DFT results

At the DFT-PBEsol level, Rh3NiGa2 (P-3m1) shows a net magnetic moment μ of 0.15 Bohr magnetons per atom.

According to DFT-PBEsol, a (010)-oriented surface of Co5CuAl6 (#65) (12.1 Å film) has a net magnetic moment μ of 0.00 Bohr magnetons per atom.